{"formula": "an isolated pair of neutral Xe and Hf atoms", "case": "lowest electronic state found, relative to the separate atoms", "xc": "scalar-relativistic LDA", "remark": "not checked against measurements; lacks spin-orbit coupling, which matters here", "pair potential V(r) at r = 3.25 Å [eV]": -0.143, "pair potential V(r) at r = 3.5 Å [eV]": -0.127}
{"formula": "hydroxylated α-Al₂O₃ (0001) facet with bridge-bonded OH at a surface concentration of 15.3/nm²", "case": "C atom (in C10H24MoN3; bonded to 3 H and N; one of 2 alike) of the adsorbed product of the step O-H* + Mo(NtBu)2(NMe2)2 → O-Mo(NtBu)2(NMe2)* + HNMe2, coverage 0.73 per nm²", "xc": "r2SCAN+rVV10", "remark": "the product may have lower forms", "shortest C–H bond length [Å]": 1.09, "distance from C to its farthest bonded H neighbor [Å]": 1.10, "length of the C–N bond [Å]": 1.45, "z − z(top heavy atom of the adsorbate-free surface) [Å]": 3.1}